Simulation summary

compound	system	functional	remark	result
clean Ge(001)-(2×1)	reaction AsCl3(g) → AsCl2* + Cl* (dissociative adsorption; the two halves go to the two atoms of one dimer) at whichever two nearby dimer atoms give the lowest path (bare Ge and bare Ge), slab model with a 2.56 nm² lateral cell	transition-state theory on RPBE//r2SCAN+rVV10	r2SCAN+rVV10 missed its lab check on barriers	log10 r (r in s⁻¹ per free site), from the gas phase at 1 Torr and 300 °C -1.5; log10 r (r in s⁻¹ per free site), from the gas phase at 1 Torr and 400 °C -1.2; log10 r (r in s⁻¹ per free site), from the gas phase at 1 Torr and 500 °C -0.9
α-cristobalite SiO2(101) with 4.9 single silanols per nm²	reaction O-SiH2(NMe2)* + H2O → O-SiH2(OH)* + HNMe2 (co-reactant's ligand exchange; following O-H* + SiH2(NMe2)2 → O-SiH2(NMe2)* + HNMe2; the grafted Si is bonded to one O of the surface), 1.63 nm² cell	transition-state theory on RPBE//r2SCAN+rVV10	r2SCAN+rVV10 missed its lab check on barriers	log10 of the barrier-crossing rate in s⁻¹ per vacant site from the gas phase at 100 °C and 1 Torr -6.2; log10 of the barrier-crossing rate in s⁻¹ per vacant site from the gas phase at 200 °C and 1 Torr -4.7; log10 of the barrier-crossing rate in s⁻¹ per vacant site from the gas phase at 300 °C and 1 Torr -3.8; log10 of the barrier-crossing rate in s⁻¹ per vacant site from the gas phase at 400 °C and 1 Torr -3.1; base-10 logarithm of the forward reaction rate constant (s⁻¹) from the adsorbed complex at 100 °C 0.6; base-10 logarithm of the forward reaction rate constant (s⁻¹) from the adsorbed complex at 200 °C 2.8
Si(100)-2×1 with the dangling bond of every dimer atom saturated by one H	etch step (*Si)2(*SiH)Si• + HCl(g) → (*Si)2(*SiH)SiCl + H(g) (the dangling bond taking Cl from HCl), simulation box with 1.18 nm² in-plane area	transition-state theory on HSE06-D3(BJ)//r2SCAN+rVV10	this method missed its lab check on barriers; semilocal DFT tends to lower or remove radicals' barriers	log₁₀ of the barrier-crossing rate (s⁻¹ per free site) from the gas phase at 25 °C and 1 Torr -5.2; log₁₀ of the barrier-crossing rate (s⁻¹ per free site) from the gas phase at 250 °C and 1 Torr -1.3; log₁₀ of the barrier-crossing rate (s⁻¹ per free site) from the gas phase at 600 °C and 1 Torr 1.1; log10 k (k in s⁻¹, reaction from the adsorbed state, 25 °C) -0.4; log10 k (k in s⁻¹, reaction from the adsorbed state, 250 °C) 5.4; log10 k (k in s⁻¹, reaction from the adsorbed state, 600 °C) 8.5